1. Mn7AuN2 (001) (P4/mmm, #123): RPBE adsorption energy of H by RPBE -0.07 eV, adsorption energy of N by RPBE -0.64 eV, adsorption energy of H less that of N by RPBE 0.56 eV
2. ullmannite-type PdSbS (100) (P2_13, #198): RPBE adsorption energy of H by RPBE 0.26 eV